Simulation summary

a single Ag adatom on bare InAs(110) was studied in rev-vdW-DF2 (remark: the same calculation in r2SCAN+rVV10 missed its lab check on metal adatoms), where its energy of adsorption from the free atom (negative for stable adsorption) equals -1.661 eV.
a single W adatom on Ta(110) under 3% of biaxial compression was studied in r²SCAN+rVV10 (remark: this method missed its lab check on metal adatoms), where its energy of adsorption from the free atom (negative for stable adsorption) equals -6.459 eV.
Within r²SCAN+rVV10, Nb/Ir(111) (single adatom) (remark: this method missed its lab check on metal adatoms) is found to have an energy of adsorption from the free atom (negative for stable adsorption) of -7.089 eV.
B/W(100) (single adatom) was studied in RPBE (remark: not checked against measurements), where its energy of adsorption from the free atom (negative for stable adsorption) equals -7.296 eV.